Calculated properties

Compound  Space group  Case  Method  Remark  Result
In4GaN5(100) surface  No. 44  slab thickness = 6.9 Å  rev-vdW-DF2  -  ionization potential (IP) 5.47 eV
Cs2AgAs  No. 63  neutral Cs antisite on the Ag site (Cs_Ag), pure-element reservoirs, 32-atom supercell  PET-OMat-S (machine-learned potential)  -  formation energy E_f 1.56 eV
FeCo2Pt5Ni2  No. 123  -  SevenNet-l3i5 (machine-learned potential)  -  formation energy per atom -0.04 eV/atom
Y2Pd2In  P4/mbm  (100) surface, 3.8 Å film  r2SCAN+SOC  -  surface energy σ 1.37 J m-2
W3MoN4  No. 31  -  HSEsol  -  density of states within about 0.4 eV of the Fermi energy 0.441 states/eV per atom
Ti2V3W  No. 166  -  HSE06 hybrid DFT  -  computed VBM–CBM gap 0.00 eV
CdSnCl6(11-20) surface  No. 148  slab thickness = 9.4 Å  r2SCAN meta-GGA  -  electron affinity (EA) 6.20 eV
TiCu2Al4(11-20) surface  No. 160  slab thickness = 4.2 Å  rev-vdW-DF2  doubtful: it includes the strain energy of another functional's geometry  surface energy σ 1.37 J m-2